According to HSE06, antifluorite Ag2Te (Fm-3m) (remark: without spin-orbit coupling) has a calculated band-gap energy of 0.06 eV. When Ag2Te (P21/c) is measured, the band gap is 0.01 eV.
According to r2SCAN, Ga₂Si₂O₇ (C2/c, No. 15) has a calculated band-gap energy of 4.70 eV.